DFT results

compound, space group, case, theory, remark, result
AlN, "P63mc, #186", "ordered alloy with C substituting for 1 of 8 N atoms, wurtzite structure, neutral Al8N7C cell of symmetry Cm, in shear on (10-10) along [-12-10], other stresses relaxed", DFT (r2SCAN), "the cell distorts with no load, and only one orientation of that was followed", Al-N bond length (most elongated bond of this type) under a shear strain of 17.5% 1.947 Å; Al-N bond length (most elongated bond of this type) under a shear strain of 21% 1.957 Å; Al-N bond length (most elongated bond of this type) under a shear strain of 22.8% 1.961 Å; Al-N bond length (most elongated bond of this type) under a shear strain of 24.5% 1.966 Å
five-coordinate site of α-AlF3(01-12), -, "ligand transfer F* + SnCl4 → Cl* + SnFCl3, which hands Cl to a top Al atom (originally bonded to 5 F), 1.92 nm² supercell", rev-vdW-DF2//r²SCAN+rVV10, r2SCAN+rVV10 missed its lab check on barriers; a higher saddle may lie on the way; no saddle was found; the ligand ends on another atom, overall barrier including desorption (largest rise from any state to a later one) 1.78 eV
gaseous CrMe, -, name: methylchromium, ωB97X-D3(BJ), -, energy of zero-point vibrations 0.920 eV; minimum harmonic frequency ω_min 488 cm-1; highest harmonic vibrational frequency 3104 cm-1
(111) surface of silicon with every outermost atom terminated by a single hydrogen atom, -, "etch step (*Si)SiBr3 + HCl(g) → *SiH + SiBr3Cl(g) (HCl breaking the last Si-Si back bond), cell area 1.15 nm²", transition-state theory on r²SCAN+rVV10, this method missed its lab check on barriers, log10(r/s⁻¹) for barrier crossing per vacant site from the gas at 1 Torr and 25 °C -30.1; log10(r/s⁻¹) for barrier crossing per vacant site from the gas at 1 Torr and 250 °C -16.0; log10(r/s⁻¹) for barrier crossing per vacant site from the gas at 1 Torr and 600 °C -8.3; decadic logarithm of the barrier-crossing rate constant in s⁻¹ from the adsorbed state at 25 °C -24.4; decadic logarithm of the barrier-crossing rate constant in s⁻¹ from the adsorbed state at 250 °C -9.0
bixbyite In2O3, Ia-3, "P on O's site, net spin 1 μB at charge +4 and 0 μB at charge +3", hybrid DFT (HSE06), it has rearranged away from the named sites; one charge is never the lowest (negative U), (4+/3+) thermodynamic transition level above the valence band edge 1.38 eV; (4+/3+) thermodynamic transition level below the conduction band edge 1.23 eV
monoclinic HfO2, "P21/c, #14", "substitutional Mo on the Hf site (Mo_Hf), charge +1, spin 1/2, about C1 symmetry, nucleus: Hf with 7 O at 2.04 to 2.23 Å, 3.41 Å from the atom with the most spin", PBEsol on HSE06 geometries, -, net spin within the atom's Voronoi cell 0.007 electrons
amorphous Ga2O3, -, hydroxyl's O at interstitial H (charge +1), r²SCAN with a full core hole, such values missed their lab check; a learned potential made the glass; some sites include a lasting rearrangement of the glass, "highest of 16 site-resolved oxygen K-edge absorption centroids (taken from 528 to 548 eV, spectra broadened by 1 eV and calibrated to the experimental ZnO peak) 540.06 eV; 1σ width of the distribution of O K-edge spectral centroids over 16 absorbing sites 0.20 eV; O K-edge XANES onset energy shift with respect to the same atom in the defect-free host, 16-site average 1.67 eV; change in onset energy of an atom's O K-edge absorption on introducing the defect, lowest of 16 sites 0.93 eV; change in onset energy of an atom's O K-edge absorption on introducing the defect, highest of 16 sites 2.73 eV; 1σ width of the distribution of O K-edge absorption onset shifts over 16 sites 0.45 eV"
a-InGaZnO4 obtained at a quenching rate of 3 K ps⁻¹, -, "In atom (with a share of the trapped electrons; neighbours O at 2.12, 2.23, 2.25 and 2.41 Å; nearest metal Zn at 2.58 Å; 1.67 Å from the defect) at an O vacancy (charge 0; the missing O was bonded to 1 In, 1 Ga and 1 Zn; nearest metals In at 1.7 Å, Zn at 2.0 Å, Ga at 2.1 Å, Zn at 2.8 Å and Ga at 3.1 Å)", HSE06 ΔSCF on r²SCAN geometries, not checked against measurements; a learned potential made the glass; it may ionize in a larger cell, ΔBE(In 3d) relative to the In mean in the defect-free film -0.79 eV